When H interstitial in 3:1:2 (In:Hf:Zn) amorphous In-Hf-Zn oxide (charge -1, H coordinated by 2 In (1.86 Å, 1.96 Å), nearest-neighbour O of H at 2.63 Å) is calculated with r2SCAN (remark: a learned potential made the glass; this method's wavenumbers just missed their lab check), the highest harmonic wavenumber of H is 1536 cm-1 and the Bader charge of H is -0.47 e.
When H interstitial in 3:1:2 (In:Al:Zn) amorphous In-Al-Zn oxide (total charge -1, r(H–In) = 1.83 Å, r(H–Zn) = 1.92 Å, r(H···O) = 2.67 Å to the nearest O) is calculated with r2SCAN (remark: a learned potential made the glass; this method's wavenumbers just missed their lab check), the highest harmonic wavenumber of H is 1402 cm-1 and the Bader charge of H is -0.44 e.
When H interstitial in 3:1:2 (In:Sn:Zn) amorphous In-Sn-Zn oxide (charge -1, H coordinated by 2 Zn (1.67 Å, 1.72 Å), nearest-neighbour O of H at 2.47 Å) is calculated with r2SCAN (remark: a learned potential made the glass; this method's wavenumbers just missed their lab check), the highest harmonic wavenumber of H is 1595 cm-1 and the Bader charge of H is -0.46 e.
When a single H trapped at an O vacancy in amorphous In–Si–O with an In:Si cation ratio of 14:1 (charge -1, H coordinated by 2 In (1.88 Å, 1.97 Å), nearest-neighbour O of H at 2.61 Å) is calculated with r2SCAN (remark: a learned potential made the glass; this method's wavenumbers just missed their lab check), the highest harmonic wavenumber of H is 1496 cm-1 and the Bader charge of H is -0.48 e.
When an O vacancy holding one H in amorphous In-W-Zn oxide (In:W:Zn = 3:1:2) (charge +1, with H bonded to Zn at 1.68 Å, In at 1.89 Å, and 2.53 Å from the nearest O) is calculated with r2SCAN (remark: a learned potential made the glass; this method's wavenumbers just missed their lab check), the highest harmonic wavenumber of H is 1591 cm-1 and the Bader charge of H is -0.45 e.
When an O vacancy holding one H in amorphous In2O3 (in cells of 150 atoms) (charge +1, with H bonded to In at 1.86 Å, In at 2.35 Å, and 2.69 Å from the nearest O) is calculated with r2SCAN (remark: a learned potential made the glass; this method's wavenumbers just missed their lab check), the highest harmonic wavenumber of H is 1375 cm-1 and the Bader charge of H is -0.47 e.
When an O vacancy holding one H in amorphous In-Ga-Sn oxide (In:Ga:Sn = 4:1:1) (charge +1, with H bonded to In at 1.91 Å, In at 1.99 Å, and 2.48 Å from the nearest O) is calculated with r2SCAN (remark: a learned potential made the glass; this method's wavenumbers just missed their lab check), the highest harmonic wavenumber of H is 1214 cm-1 and the Bader charge of H is -0.43 e.
We ran r2SCAN on interstitial H in amorphous In-Sc oxide (In:Sc = 5:1) (charge -1, with H bonded to In at 1.88 Å, In at 2.03 Å, and 2.65 Å from the nearest O) (remark: a learned potential made the glass; this method's wavenumbers just missed their lab check) and found that its highest harmonic wavenumber of H is 1478 cm-1 and its Bader charge of H is -0.50 e.
We ran r2SCAN on H interstitial in 4:1:1 (In:Sn:Zn) amorphous In-Sn-Zn oxide (charge -1, H coordinated by 2 In (1.90 Å, 1.92 Å), nearest-neighbour O of H at 2.75 Å) (remark: a learned potential made the glass; this method's wavenumbers just missed their lab check) and found that its highest harmonic wavenumber of H is 1526 cm-1 and its Bader charge of H is -0.45 e.
We ran r2SCAN on interstitial H in amorphous In-Si oxide (In:Si = 5:1) (charge -1, with H bonded to In at 1.73 Å, and 2.37 Å from the nearest O) (remark: a learned potential made the glass; this method's wavenumbers just missed their lab check) and found that its highest harmonic wavenumber of H is 1755 cm-1 and its Bader charge of H is -0.38 e.
We ran r2SCAN on a-In-Sn-O (In:Sn = 9:1) containing an H_i defect (charge -1, H coordinated by 2 In (1.91 Å, 2.13 Å), nearest-neighbour O of H at 2.76 Å) (remark: a learned potential made the glass; this method's wavenumbers just missed their lab check) and found that its highest harmonic wavenumber of H is 1199 cm-1 and its Bader charge of H is -0.47 e.
When a single H trapped at an O vacancy in amorphous In–Sn–O with an In:Sn cation ratio of 1:1 (total charge +1, r(H–Sn) = 1.90 Å, r(H–In) = 2.05 Å, r(H···O) = 2.58 Å to the nearest O) is calculated with r2SCAN (remark: a learned potential made the glass; this method's wavenumbers just missed their lab check), the highest harmonic wavenumber of H is 1264 cm-1 and the Bader charge of H is -0.45 e.
When a-Ga-Zn-O (Ga:Zn = 1:2) containing an H_i defect (total charge -1, r(H–Zn) = 1.70 Å, r(H–Ga) = 1.72 Å, r(H···O) = 2.50 Å to the nearest O) is calculated with r2SCAN (remark: a learned potential made the glass; this method's wavenumbers just missed their lab check), the highest harmonic wavenumber of H is 1568 cm-1 and the Bader charge of H is -0.47 e.
When a single H trapped at an O vacancy in amorphous In–Ti–O with an In:Ti cation ratio of 5:1 (charge +1, H coordinated by 2 In (1.83 Å, 2.01 Å), nearest-neighbour O of H at 2.56 Å) is calculated with r2SCAN (remark: a learned potential made the glass; this method's wavenumbers just missed their lab check), the highest harmonic wavenumber of H is 1444 cm-1 and the Bader charge of H is -0.44 e.
We ran r2SCAN on a-In-Al-O (In:Al = 2:1) containing an H_i defect (charge -1, H coordinated by 2 In (1.78 Å, 2.15 Å), nearest-neighbour O of H at 2.56 Å) (remark: a learned potential made the glass; this method's wavenumbers just missed their lab check) and found that its highest harmonic wavenumber of H is 1649 cm-1 and its Bader charge of H is -0.45 e.
We ran r2SCAN on a-In-W-O (In:W = 14:1) containing an H_i defect (charge -1, H coordinated by 2 In (1.83 Å, 1.86 Å), nearest-neighbour O of H at 2.57 Å) (remark: a learned potential made the glass; this method's wavenumbers just missed their lab check) and found that its highest harmonic wavenumber of H is 1644 cm-1 and its Bader charge of H is -0.40 e.